{"formula": "intermetallic Ir3Ni", "sg": "No. 123", "case": "neutral Ni antisite on the Ir site (Ni_Ir) (next to 12 Ir), 32-atom cell", "xc": "r2SCAN", "mean outward shift of the defect site's first shell of neighbours [Å]": -0.018, "largest shift of a host atom [Å]": 0.025}
{"formula": "Nb4SbSe8", "sg": "No. 216", "case": "(001) facet, 10.6 Å film", "xc": "HISS", "calculated band gap [eV]": 0.0}
{"formula": "intermetallic LaGa4Al", "sg": "No. 63", "case": "(110) facet, 4.3 Å film", "xc": "LDA", "density of states within about 0.2 eV of the Fermi level [states/eV per atom]": 0.500}
{"formula": "silver tetracyanoborate (AgBC4N4)", "sg": "No. 215", "case": "Al on the B site (Al_B), 1 in 4", "xc": "PBEsol", "substitution energy [eV]": 0.4}
{"formula": "orthorhombic beryllium silicon nitride", "case": "(100) facet, 7.5 Å film", "xc": "BEEF-vdW", "ionization potential [eV]": 6.0}
{"formula": "rhodium nickel platinum germanide (Rh4NiPt3Ge4)", "sg": "No. 215", "xc": "PBEsol", "bulk modulus [GPa]": 204}
{"formula": "intermetallic La2Pt2NiPd7", "sg": "No. 12", "xc": "r²SCAN+rVV10", "density of states within about 0.4 eV of the Fermi level [states/eV per atom]": 0.742, "energy of mixing from LaPtPd4 and LaPtNi4 in the Cmmm structure [meV/atom]": 5.090}
{"formula": "In2Ga2S3Te", "sg": "P3m1", "case": "I substituting for S (site 1 of 3), 1 in 12", "xc": "HSE06+D3(BJ)", "remark": "doubtful", "calculated widest gap near the Fermi level [eV]": 0.914}
{"formula": "AgNi5Te8", "sg": "I-4m2", "case": "neutral Te vacancy (next to 1 Ag and 3 Ni), 28-atom cell, from the pure elements", "xc": "TM", "remark": "doubtful: it includes the strain energy of another functional's geometry", "formation energy [eV]": 1.1}
{"formula": "hafnium nitride (Hf3N)", "sg": "No. 167", "case": "(10-10) facet, 8.0 Å film", "xc": "HSE06", "work function [eV]": 3.2}
{"formula": "intermetallic TiCrMnAl", "sg": "No. 216", "case": "(110) facet, 6.3 Å film", "xc": "rMS-RPBEl", "remark": "doubtful: it includes the strain energy of another functional's geometry", "surface energy [J/m²]": 2.1}
{"formula": "strontium bismuth oxide (SrBiO3)", "sg": "No. 15", "case": "Pb on the Bi site (Pb_Bi) (site 2 of 2), 1 in 8", "xc": "PBEsol", "substitution energy [eV]": 0.7}
{"formula": "Sc6SiS5", "sg": "No. 12", "case": "(010) facet, 16.5 Å film", "xc": "PBEsol", "density of states within about 0.2 eV of the Fermi level [states/eV per atom]": 0.490}
{"formula": "Ge8SSe3Te4", "sg": "Pm", "case": "neutral Ge vacancy (site 4 of 8), 32-atom cell", "xc": "r²SCAN+rVV10", "mean outward shift of the defect site's first shell of neighbours [Å]": -0.004, "largest shift of a host atom [Å]": 0.397}
{"formula": "HfZr2S4Se2", "sg": "P-3m1", "case": "neutral Zr-on-Hf antisite, 63-atom cell", "xc": "DD-r²SCANH", "calculated widest gap near the Fermi level [eV]": 1.413, "calculated gap between filled and empty levels [eV]": 1.413}
{"formula": "HgGeSb2", "sg": "No. 122", "xc": "PBEsol", "formation energy [eV per atom]": 0.1}
{"formula": "palladium monotelluride (PdTe)", "sg": "No. 160", "xc": "rMGGAC", "density of states within about 0.4 eV of the Fermi level [states/eV per atom]": 0.440}
{"formula": "ZnSe", "sg": "Pmmn", "measured": "ZnSe (cubic, F-43m): density 5.26 g/cm³", "xc": "HSE06", "lattice constant a [Å]": 4.033, "lattice constant b [Å]": 12.43, "lattice constant c [Å]": 6.031, "density [g/cm³]": 4.760, "mean distance to the nearest neighbour [Å]": 2.453, "shortest distance between two atoms [Å]": 2.443}
{"formula": "lanthanum yttrium sulfide (LaYS2)", "sg": "No. 166", "case": "neutral S monovacancy (V_S), 28-atom cell", "xc": "r²SCAN+SOC", "density of states within about 0.4 eV of the Fermi level [states/eV per atom]": 0.498}
{"formula": "SnPbSeTe", "sg": "C2", "xc": "PBE0", "remark": "doubtful: it includes the strain energy of another functional's geometry", "energy of mixing from Pb2SeTe and Sn2SeTe in the Pmm2 structure [meV/atom]": -4.388}
{"formula": "SrSiAs2O8", "sg": "No. 12", "case": "(100) facet, 11.8 Å film", "xc": "PBEsol", "surface energy [J/m²]": 1.9}
{"formula": "intermetallic AgCu2Al4", "sg": "No. 166", "xc": "LDA", "density of states within about 0.2 eV of the Fermi level [states/eV per atom]": 0.279}
{"formula": "Ti3Pd2Al2", "sg": "R-3m", "case": "neutral Ti vacancy (next to 6 Al, 6 Pd and 2 Ti), 28-atom cell", "xc": "SOGGA", "density of states within about 0.4 eV of the Fermi level [states/eV per atom]": 0.843, "spin polarisation near the Fermi level [%]": 10.21, "net spin moment of the cell [μB]": 7.907, "largest spin moment on one atom [μB]": 0.976}
{"formula": "niobium nitride (Nb3N2)", "sg": "No. 167", "case": "neutral H interstitial (H_i), 40-atom cell", "xc": "OFR2", "density of states within about 0.4 eV of the Fermi level [states/eV per atom]": 0.465}